Simulation summary

GGA-PBEsol predicts that a neutral vanadium-on-niobium antisite defect in monoclinic NbVO₅ [C2, #5] (28-atom simulation cell) has a mean outward displacement of first-shell atoms from the defect site of -0.076 angstrom and a greatest distance moved by any host atom of 0.191 angstrom. r²SCAN gives a neutral oxygen vacancy defect (next to 3 Li and 3 Ta) in cubic Li₃TaO₄ [I4̄3m, #217] (32-atom simulation cell) a mean outward displacement of first-shell atoms from the defect site of 0.029 angstrom and a greatest distance moved by any host atom of 0.092 angstrom. r²SCAN predicts that a neutral tin vacancy defect in tetragonal ordered ZnSn₀.₅Si₀.₅N₂ [I4̄, #82] (40-atom simulation cell) has a mean outward displacement of first-shell atoms from the defect site of 0.204 angstrom and a greatest distance moved by any host atom of 0.207 angstrom. r²SCAN predicts that a neutral indium vacancy defect (site 5 of 5) in trigonal In₅GaAs₃Sb₃ [P3m1, #156] (36-atom simulation cell) has a mean outward displacement of first-shell atoms from the defect site of -0.675 angstrom and a greatest distance moved by any host atom of 2.441 angstrom. r²SCAN predicts that a neutral In vacancy (next to 10 Ca and 2 In) in Ca7In3O2 [Cmmm] (24-atom cell) has a mean outward displacement of first-shell atoms from the defect site of 0.027 angstrom and a greatest distance moved by any host atom of 0.108 angstrom. r²SCAN predicts that a neutral arsenic-on-gallium antisite defect (site 4 of 4) in monoclinic ordered In₀.₂Ga₀.₈As₀.₂Sb₀.₈ [Cm, #8] (30-atom simulation cell) has a mean outward displacement of first-shell atoms from the defect site of 0.103 angstrom and a greatest distance moved by any host atom of 0.206 angstrom. r²SCAN predicts that a neutral bismuth vacancy defect in hexagonal LaAuBi [P6₃/mmc, #194] (36-atom simulation cell) has a mean outward displacement of first-shell atoms from the defect site of -0.485 angstrom and a greatest distance moved by any host atom of 0.518 angstrom. r²SCAN predicts that a neutral Ti vacancy in TiMo2Pt [P42/mmc] (32-atom cell) has a mean outward displacement of first-shell atoms from the defect site of -0.048 angstrom and a greatest distance moved by any host atom of 0.278 angstrom. r²SCAN predicts that a neutral sulfur vacancy defect (site 1 of 4) in trigonal Cd₃Hg₃S₄Se₂ [P3m1, #156] (36-atom simulation cell) has a mean outward displacement of first-shell atoms from the defect site of -0.075 angstrom and a greatest distance moved by any host atom of 1.335 angstrom. r²SCAN gives a neutral Pt vacancy (site 2 of 3) in Ca2Pt4Ga3Al [P-4m2] (30-atom cell) a mean outward displacement of first-shell atoms from the defect site of -0.139 angstrom and a greatest distance moved by any host atom of 0.142 angstrom. r²SCAN predicts that a neutral Ti vacancy in MnTiF6 [Fm-3m] (32-atom cell) has a mean outward displacement of first-shell atoms from the defect site of 0.359 angstrom and a greatest distance moved by any host atom of 0.359 angstrom. r²SCAN predicts that a neutral gallium vacancy defect (site 2 of 3) in monoclinic InGa₂P₃ [P2, #3] (24-atom simulation cell) has a mean outward displacement of first-shell atoms from the defect site of -0.094 angstrom and a greatest distance moved by any host atom of 0.228 angstrom. r²SCAN gives a neutral gold-on-lanthanum antisite defect in trigonal La₂Au₃Zn₆ [P31m, #157] (33-atom simulation cell) a mean outward displacement of first-shell atoms from the defect site of -0.094 angstrom and a greatest distance moved by any host atom of 0.600 angstrom. GGA-PBEsol predicts that a neutral Fe vacancy (site 1 of 3) in Fe3AlN4 [R3m] (32-atom cell) has a mean outward displacement of first-shell atoms from the defect site of 0.114 angstrom and a greatest distance moved by any host atom of 0.121 angstrom. r²SCAN predicts that a neutral antimony-on-selenium antisite defect (site 1 of 2) in monoclinic La₄SnSbSe₂ [P2/m, #10] (32-atom simulation cell) has a mean outward displacement of first-shell atoms from the defect site of 0.043 angstrom and a greatest distance moved by any host atom of 0.045 angstrom. r²SCAN predicts that a neutral Si vacancy (site 4 of 6) in Si11C [P-4m2] (48-atom cell) has a mean outward displacement of first-shell atoms from the defect site of -0.058 angstrom and a greatest distance moved by any host atom of 0.129 angstrom.